First-principles data

Hf6C2N3 (space group P-31m) | r2SCAN meta-GGA | formation enthalpy -1.40 eV/atom
rhombohedral Ni1 Rh3 Sc2 (space group R$\bar{3}$m, no. 166) | r2SCAN meta-GGA | unscreened intraband plasma energy 3.62 eV | lowest volume plasmon energy E$_{p}$ 9.77 eV | negative of the ratio of the real to the imaginary part of the permittivity at 633 nm 0.28 | absorptance averaged over the solar spectrum in the opaque limit 33 % | luminous transmittance of a 10 nm thick film 15 % | bandwidth of hyperbolic dispersion 0.00 eV
trigonal Cl6 Cu1 K1 Tc1 (space group P$\bar{3}$1c, no. 163) | r2SCAN+rVV10 | net magnetization 0.00 μB per atom
cubic Cu1 Pd2 Sn1 (space group Fm$\bar{3}$m, no. 225) | r2SCAN meta-GGA | density of states at the Fermi level 0.36 per eV per atom
hexagonal Mg15 V1 (space group P$\bar{6}$m2, no. 187) | r2SCAN meta-GGA | shear modulus 27.5 GPa | Young modulus 67.8 GPa | Poisson's ratio 0.23 | density 1.96 g/cm³ | inverse volume compressibility 42.3 GPa | universal anisotropy index (5G_V/G$_{R}$ + K$_{V}$/K$_{R}$ − 6) 0.08
monoclinic ordered Mg$_{1.5}$Zn$_{1.5}$As$_{2}$ (space group Cm, no. 8) | r2SCAN meta-GGA | average volume per atom 21.8 A^3/atom
tetragonal Fe2 Ta1 Y1 (space group P4/mmm, no. 123) | r2SCAN meta-GGA | abs. cross section per particle volume (small sphere in water, 400–700 nm) 14 μm²/μm³ | abs. cross section per particle volume (small sphere in water, 700–1350 nm) 5.8 μm²/μm³
trigonal Co3 Fe1 Ga2 (space group P$\bar{3}$m1, no. 164) | r2SCAN meta-GGA | bulk modulus B$_{0}$ 188 GPa
orthorhombic As1 Ba2 Mg1 Sb1 (space group Cmc2$_{1}$, no. 36) | r2SCAN+rVV10 | first-order pressure coefficient of the electronic gap -49.8 meV/GPa | calculated V(dE_g/dV) 1.63 eV | calculated logarithmic volume derivative of the minimum direct bandgap 0.96 eV | inverse volume compressibility 32.7 GPa
monoclinic Ba(C$_{2}$H$_{2}$O$_{4}$)(C$_{2}$O$_{4}$)·2H$_{2}$O (space group C2/c, no. 15) | r2SCAN with spin–orbit coupling | spin splitting ΔE$_{VB}$ 0.00 meV | linear-in-k valence-band spin-splitting parameter 0.00 eV Å | spin splitting of the conduction band 0.00 meV | k-linear conduction-band spin-splitting coefficient 0.00 eV Å
LiNi2Sn (space group Fm-3m) | r2SCAN meta-GGA | average net Bader charge per Li atom 0.84 e | average net Bader charge per Ni atom -0.45 e | average net Bader charge per Sn atom 0.06 e
triclinic C$_{14}$H$_{16}$CuN$_{2}$O$_{6}$ (space group P$\bar{1}$, no. 2) | r2SCAN+rVV10 | ⟨V$_{Bader}$⟩(N) 12.4 Å3 | ⟨V$_{Bader}$⟩(H) 5.8 Å3 | ⟨V$_{Bader}$⟩(Cu) 11.8 Å3 | ⟨V$_{Bader}$⟩(C) 9.5 Å3 | ⟨V$_{Bader}$⟩(O) 16.5 Å3
orthorhombic Al5 Ge1 (space group Cmmm, no. 65) | r2SCAN meta-GGA | formation enthalpy 0.10 eV/atom
C8H24FeGe4N2S10 (space group I-4) | r2SCAN+rVV10 | calculated energy gap 1.06 eV
monoclinic Ag2 Se3 Te1 Y2 (space group Cm, no. 8) | r2SCAN+rVV10 | formation enthalpy -1.33 eV/atom
triclinic Ca$_{2}$Nb$_{2}$O$_{7}$ (calcium pyroniobate) (space group P$\bar{1}$, no. 2) | r2SCAN meta-GGA | average net Bader charge per Ca atom 1.65 e | average net Bader charge per Nb atom 2.72 e | average net Bader charge per O atom -1.25 e